[PET-MAD corrected by r²SCAN, by classical dynamics] orthorhombic perovskite strontium plumbate, element: O, temperature: 1200, vacancies: 2 (remark: an upper limit): log₁₀ Dtr of O (or upper bound) at 1200 K for a vacancy fraction of 2% on its sublattice (classical MD, DFT-corrected potential) = -6.23 cm²/s, log₁₀ σ_O (ionic, 1200 K, 2% of O sites vacant, value or upper limit) = -0.69 log₁₀ of S/cm